Simulation summary

When Ca on Hf's site next to Sc on Hf's site in monoclinic HfO2 (P21/c) is calculated with PBE0 (remark: the host may rearrange around Ca_Hf–Sc_Hf(0); the host may rearrange around Ca_Hf(0)), the complex binding energy ((Ca_Hf–Sc_Hf)[0] from Ca_Hf[0] + Sc_Hf[0], positive means attraction) is 0.83 eV.